1. trigonal CoPdAg$_2$In [P3m1, no. 156]: HSE magnetic moment 0.4 μB per atom
2. tetragonal CuAgMnSbS$_4$ [I-4, no. 82]: r²SCAN+rVV10 magnetic moment 0.5 μB per atom
3. CsCl-type VFe: LDA magnetic moment 0.3 μB per atom [experiment: saturation moment per atom 0.49 μB (CuZn type, 0 K, ordered state)]
4. tetragonal FeGa$_2$Te$_4$ [P-42m, no. 111], -1.2% uniaxial deformation along [001]: HSE (remark: not the ground state) magnetic moment 0.6 μB per atom
5. NiWO4 [P2/c], -3% biaxial strain in the (100) plane: r²SCAN+rVV10 (remark: not the ground state) magnetic moment 0.3 μB per atom
6. spinel nickel germanate, P = 12 GPa: HSE magnetic moment 0.6 μB per atom
7. MnPbSeTe [P4mm]: rVV10+SOC (remark: not the ground state) magnetic moment 1.2 μB per atom
8. orthorhombic SrMnSnSb [Cmcm, no. 63]: LDA magnetic moment 0.9 μB per atom
9. rhombohedral RbMoF$_6$ [R-3, no. 148]: r²SCAN+rVV10 magnetic moment 0.1 μB per atom
10. GdSnN [P4/nmm], at 1 GPa: r²SCAN magnetic moment 2.2 μB per atom
11. YFe2Zn [R3m]: HISS (remark: doubtful: it relaxed to a cell whose proportions differ from the given one's by over 8%) magnetic moment 1.3 μB per atom
12. monoclinic MoTeS$_4$ [P2/m, no. 10]: optB88-vdW magnetic moment 0.3 μB per atom
13. 2H-vanadium ditelluride: r²SCAN+rVV10 magnetic moment 0.3 μB per atom
14. Sc4FeRu3 [Im-3m]: PBEsol+SOC magnetic moment 0.2 μB per atom
15. FeIr3 [P4/mmm], +1.5% biaxial strain in the (001) plane: BEEF-vdW magnetic moment 0.0 μB per atom
16. L12 MnNi$_3$: r²SCAN magnetic moment 1.4 μB per atom [experiment: saturation moment per atom 1.1 μB (Cu3Au type, 0 K, ordered)]